DFT results

## near-interface Hf_Zn in an a-HfO₂/a-InGaZn₄O₇ stack, 4.1 Å into the amorphous InGaZn4O7 from interface 1, at a site bonded to 4 O
HISS results
remark: one site in one model; shallow levels aren't counted
stable charge across the gap of amorphous InGaZn4O7: 2 e